Computed values

We ran optB88-vdW//rev-vdW-DF2 on the reaction MoOCl4(g) + 2 H2(g) → Mo(s) + 1/2 O2(g) + 4 HCl(g) (remark: this method missed its lab check, putting depositions too far uphill) and found that its electronic reaction energy is 3.54 eV, its reaction free energy with each gas at 1 bar (200 °C) is 2.46 eV, its reaction free energy with each gas at 1 bar (300 °C) is 2.23 eV and its reaction free energy with each gas at 1 bar (400 °C) is 2.01 eV.
We ran HSE06 hybrid DFT on Mn on Hf's site in monoclinic HfO2 in P21/c (charge +1, spin 2, about C1 symmetry, nucleus: O with 3 Hf at 2.05 to 2.14 Å, 5.19 Å from the atom with the most spin) (remark: the ground state is unsure) and found that its isotropic ¹⁷O hyperfine coupling a is -3.02 MHz, its axial ¹⁷O hyperfine coupling b (A∥ = a + 2b) is -3.49 MHz, its net spin on the atom (in its Voronoi cell) is 0.080 electrons, its net s spin on the atom (in its PAW sphere) is 0.002 electrons and its net p spin on the atom (in its PAW sphere) is 0.071 electrons.
We ran transition-state theory on optB88-vdW//r²SCAN+rVV10 on NH3 adsorbed on a full inhibitor layer of (dimethylamino)trimethylsilane (bound by SiMe3(NMe2) → SiC5H14N* + ½ H2; 1.9 per nm²) on bare Ru(0001) surface (1.57 nm² cell) (remark: r2SCAN+rVV10 missed its lab check on layers' densities and losses) and found that its Arrhenius activation energy of molecular desorption (250 °C) is 0.59 eV, its log10 of the rate constant of molecular desorption in s⁻¹ (150 °C) is 9.3, its log10 of the rate constant of molecular desorption in s⁻¹ (250 °C) is 10.7, its log10 of the rate constant of molecular desorption in s⁻¹ (350 °C) is 11.6 and its log10 of the rate constant of molecular desorption in s⁻¹ (450 °C) is 12.2.
When substitutional Pt on the Si site in 4H-carborundum (on the 2b site with 4 C neighbours at a mean 1.89 Å) is calculated with r²SCAN with HSE06 band edges, the zero phonon line (electron capture at charge +1) is 1.80 eV, the relaxation energy (electron capture at charge +1) is 0.30 eV, the mean phonon energy (electron capture at charge +1) is 83 meV, the lower bound on the Huang Rhys factor (electron capture at charge +1) is 3.6, the classical barrier to nonradiative capture (electron capture at charge +1) is 1.90 eV and the emission width at 300 K (electron capture at charge +1) is 0.38 eV.
We ran r²SCAN+rVV10 on B1 MgO with 2 substitutional Be on the Mg sublattice per 16-formula-unit supercell (one quasi-random cell, (111) film at 0% biaxial strain, space group Cm) (remark: not checked against measurements) and found that its share of O in the valence band edge is 0.97, its share of O in the conduction band edge is 0.50, its share of Mg in the conduction band edge is 0.39 and its share of Be in the conduction band edge is 0.11.
We ran r²SCAN+rVV10 on the reaction pyridine → C5H5N(H)* (in which the surface's O-H bond parts, with what it took from the surface in brackets) on a-MoO₃ with 4.1 OH/nm² (Mo native oxide model) (1.46 nm² cell) (remark: one patch of a glass that a learned potential made; other bonds change too) and found that its length of the new N-H bond in the product is 1.03 Å.
When the band of the antisymmetric C-H stretch of CH3 bonded to N (the higher in wavenumber of 2 such; 4 modes per cell) at the reacting site after the step O-H* + SiMe2(NMe2)2 → O-SiMe(NMe2)2* + CH4 on a-SiO₂ (4.1 OH/nm²) (1.5 nm² cell) is calculated with r²SCAN+rVV10 (remark: one small patch, and a learned potential made the glass; the product may have lower forms), the mean length of the stretching bonds is 1.092 Å and the Cartesian force constant between the bond's two atoms (along the bond) is 30.0 eV/Å².
When one Mo atom on free-standing graphene with a single C vacancy is calculated with HSE06+rVV10 on r²SCAN+rVV10 geometries (remark: the same calculation in r2SCAN+rVV10 missed its lab check), the binding energy (at its deepest site, against the free atom, positive if bound) is 7.19 eV, the energy relative to the free atom (at the transition state for passing through) is -2.65 eV, the energy relative to an adatom on the pristine sheet (at its deepest site) is -6.93 eV and the energy relative to an adatom on the pristine sheet (at the transition state for passing through) is -2.38 eV.
When an O atom (bonded to 4 In; to 3 In without the defect; 2.73 Å from the defect) at an O vacancy (charge 0; the missing O was bonded to 4 In; nearest metals In at 1.8 Å, In at 2.0 Å, In at 2.8 Å, In at 2.8 Å and In at 3.7 Å) in amorphous In-Zn oxide (In:Zn = 5:1) is calculated with r2SCAN meta-GGA (remark: such values missed their lab check; a learned potential made the glass; the structure isn't a minimum in HSE06; it may ionize in a larger cell; includes a lasting rearrangement of the glass; the sign means little, as η is near 1), the quadrupole coupling C_Q of ¹⁷O is 4.16 MHz and the field-gradient asymmetry η is 0.94.
We ran r²SCAN+rVV10 on an adatom of O on free-standing monolayer WS2 (2H) under 4% biaxial tension and found that its most stable charge with Fermi level in mid gap is 0.00 e.
We ran ωB97M-V//ωB97X-D3(BJ) on the gas-phase dissociative electron attachment e⁻ + iPr-amd → CH3CHNC(CH3)NCH(CH3)2 + CH3⁻ (parent molecule: the neutral radical of the N,N'-diisopropylacetamidinato ligand) (remark: not checked against measurements) and found that its thermochemical threshold energy at 0 K is 1.02 eV.
When YHg in Pm3̄m (r2SCAN structure) is calculated with LAK + Boltzmann transport with a constant mean free path (remark: the same calculation in r2SCAN missed its lab check; the mean Hall coefficient's sign depends on the scattering that is assumed), the ordinary weak-field Hall coefficient at 295 K (negative if electron-like) is 1.05 ×10⁻¹⁰ m³/C.